DFT results

Crystal & Symmetry & System & Theory & Remark & H$_2$O adsorption energy minus NH$_3$ adsorption energy on a metal/metalloid cation [eV] \\
\hline
HfVO4 & C2/m & (010) surface, on: cation & r2SCAN & with the H2O split & -0.11 \\
cubic NiO (nickelous oxide) & Fm$\bar{3}$m & (110) surface, on: cation & r2SCAN+U & with the H2O and NH3 split & -0.21 \\
inverse trirutile Cr$_2$O$_6$W & - & (110) surface & r2SCAN+U & with the H2O and NH3 split & -0.37 \\
trigonal Sr$_3$Ga$_3$TaSi$_2$O$_{14}$ (strontium tantalum gallium silicate) & P321 & (10$\bar{1}$0) surface & r2SCAN & with the H2O and NH3 split & -0.45 \\
rhombohedral Ba$_3$NiO$_4$ & R$\bar{3}$c & (11$\bar{2}$0) surface, on: cation & r2SCAN & with the H2O and NH3 split & -0.93 \\